Computed values

With r²SCAN+SOC, we obtain for the Ca-Ni-In compound CaNi4In (F-43m) a local orbital moment on Ni for spin quantisation along the a axis of 0.016 μB.